Si: the Si(001) surface with 1 Ge and 3 H added, structure 154ac7 by PBEsol → E − E<sub>start</sub> -0.37 eV